Simulation summary

Within HSE06 hybrid DFT, BeLi4P2 in No. 115 is found to have a formation energy of -0.57 eV per atom.

Within r2SCAN+rVV10, Cs2NbBr6 in Fm-3m is found to have a formation energy of -1.59 eV per atom.

Mo3AcLiO8 in No. 156 was studied in r2SCAN+U, where its formation energy equals -2.32 eV per atom.

TeBr2Cl2 in No. 121 was studied in r2SCAN+rVV10, where its formation energy equals -0.59 eV per atom.